Computed values

| formula | case | functional | remark | lowest of the three principal elastic dipole components, charge +1, Fermi level pinned to the VBM (positive = lattice dilation) [eV] | P2 (principal elastic dipole components ordered P1 ≤ P2 ≤ P3, positive = expansive), q = +1, EF = E_VBM [eV] | largest principal value of the elastic dipole tensor in charge state +1 with the Fermi level at the VBM (positive for lattice expansion) [eV] |
|---|---|---|---|---|---|---|
| ferroelectric orthorhombic hafnia | C(O)–La(Hf) center, lowest-energy configuration for each charge state | DFT-HSE06 | not checked against measurements | 11.9 | 19.1 | 38.2 |